formula; symmetry; case; method; volume [Å³/atom]
MoRuAl; No. 187; -; MACE-MPA-0 (machine-learned potential); 14.7
In₃Ga₄P₃Sb₄; No. 160; under 4 GPa pressure; DFT-r2SCAN; 25.9
Mg₂RhAl₃; No. 166; under 20 GPa pressure; DFT-r2SCAN; 14.4
Rb₂GeClBr₅; No. 107; +1.6% isotropic strain within the (001) plane; DFT-HSE06; 33.8
Zr5Mo; Cmmm; at 16 GPa; DFT-r2SCAN; 19.3
TiAlCo₂; No. 123; -; DFT-r2SCAN; 12.3
Co₆PtGe₄; No. 156; -; DFT-PBEsol; 12.7
Ge₃Si₃C₂; No. 6; -; GFN1-xTB (tight binding); 18.0